At the r²SCAN level, antifluorite K2O (Fm-3m) shows a crystal density of 2.43 g/cc, a signed distance to the hull of all other phases (positive above) of -194 meV/atom and a cohesive energy (E_coh) of 2.68 eV/atom. In experiments on K2O (Fm-3m), the density is 2.3 g/cm³ (cubic) and the cohesive energy is 2.72 eV per atom (heats of formation).
According to r²SCAN, Ca₃Zn₂O₅ (P3m1, No. 156) has a crystal density of 4.22 g/cc, a signed distance to the hull of all other phases (positive above) of 38 meV/atom, a cohesive energy (E_coh) of 4.89 eV/atom and a N(EF) of 0.06 per eV per atom.
According to r²SCAN, BaCo₄N₂ (P1̄, No. 2) (remark: the magnetic order is undecided) has a net magnetization of 1.09 Bohr magnetons per atom.
According to r2SCAN+U, ordered In₀.₅Ga₀.₅VO₃ (Ibca, No. 73) has a ΔEf of -2.25 eV/atom.
According to r²SCAN, the Cs₃Au₃Bi₂(0001) surface (R3̄m, No. 166) has an ionization potential (IP) of 2.54 eV.
At the r²SCAN level, chalcopyrite ZnSnP₂ (I4̄2d, No. 122) shows a crystal density of 4.52 g/cc, a signed distance to the hull of all other phases (positive above) of -26 meV/atom and a cohesive energy (E_coh) of 3.15 eV/atom. When it is measured, the density is 4.53 g/cm³ (chalcopyrite, from lattice constants).
At the r²SCAN level, ThScNi (Ima2, No. 46) shows a ΔEf of -0.22 eV/atom.
According to r2SCAN+U, Cu₃FeO₆ (Ia3̄, No. 206) has a crystal density of 5.66 g/cc, a signed distance to the hull of all other phases (positive above) of 172 meV/atom and a N(EF) of 0.21 per eV per atom.
At the GGA-PBEsol level, Gd₄NiCr₂TiO₁₂ (P1̄, No. 2) shows a net magnetization of 1.20 Bohr magnetons per atom.
According to r²SCAN, Sr2Gd2O5 (Pbam) has a volume per atom of 16.0 Å^3/atom.
At the the learned potential PET-MAD, at its own relaxed structure and not DFT's level, Zr₃Cu₅ (P2₁, No. 4) shows a mean atomic volume of the MLFF-optimized structure of 15.88 Å^3/atom, a formation energy from a machine learning potential at its own optimized geometries of -0.124 eV/atom and an energy relative to competing phases from a machine-learning potential at its own optimized geometries of 61 meV/atom.
At the r²SCAN level, Mg₃O₂ (P3̄m1, No. 164) shows a ΔEf of -2.34 eV/atom.